Computed values

According to r²SCAN, IrAgCu2Al4 in P3m1 (+1.6% uniaxial strain along [0001]) has a mean transverse strain of -0.322 %.